Calculated properties

crystal & system & theory & remark & slab energy in excess of the bulk crystal divided by the total area of both surfaces [J/m^2] & relative energy ΔE referenced to monoclinic P21/c bulk [meV per cation] & abs(E_vac(top face) − E_vac(bottom face)) [eV] \\
\hline
a free-standing (001) film of 8 cation layers cut from tetragonal (P42/nmc) HfO2 & indexed on a 3.6 × 3.6 × 5.2 Å cell, in-plane lattice relaxed, with areas as cut, bare & PBEsol on r2SCAN+rVV10 geometries & not checked against measurements; the film left that phase as it relaxed, and what it became depends on the search & 0.875 & 308.5 & 0.00 \\